DFT results

Formula, System, Functional, Remark, Quadrupole coupling C_Q of ¹⁷O [MHz]
non-crystalline InGaZnO4 formed by cooling at 270 kelvin per picosecond, "O atom (bonded to 3 In and 1 Zn at 1.98 to 2.33 Å), sample 1, generated by quenching, no defect introduced", HSE06 on r2SCAN geometries, such values missed their lab check; a learned potential made the glass, 3.90